DFT results

When BiSbS3 [Pmn21] (on the lattice of BiSbSe3) is calculated with r2SCAN+D3(BJ) (remark: without LO-TO splitting), the highest Γ-point phonon frequency is 328 1/cm.
We ran HSE on LaAlTe2 [Pm] (remark: without LO-TO splitting) and found that its highest Γ-point phonon frequency is 286 1/cm.
We ran MACE-MPA-0 (machine-learned potential) on D019 SnTi3 [P63/mmc] (remark: without LO-TO splitting) and found that its highest Γ-point phonon frequency is 212 1/cm.
We ran GGA-PBEsol on TiGeO4 [I-4m2] (-2.4% biaxial strain in the (110) plane) (remark: without LO-TO splitting) and found that its highest Γ-point phonon frequency is 759 1/cm.